Calculated properties

GaN, complex of lithium replacing gallium and scandium replacing gallium, charge 0, spin 1, about Cs symmetry, nucleus: Ga with 4 N at 1.93 to 1.95 Å, 1.95 Å from the atom with the most spin, mean of 2 alike / DD-PBE0 on HSE06 geometries / quadrupole coupling eQVzz/h of ⁶⁹Ga 13.2 MHz / net spin on the atom (in its Voronoi cell) -0.005 electrons
monoclinic Ga2O3, complex of calcium replacing gallium and a hydrogen interstitial defect, charge +1, spin 1/2, on the Ga site with 6 O at a mean 2.00 Å, about C1 symmetry, nucleus: Ga with 6 O at 1.94 to 2.07 Å, 4.39 Å from the atom with the most spin / hybrid DFT (HSE06) / quadrupole coupling eQVzz/h of ⁶⁹Ga 12.8 MHz / field-gradient asymmetry η 0.38 / net spin on the atom (in its Voronoi cell) 0.000 electrons / net d spin on the atom (in its PAW sphere) 0.001 electrons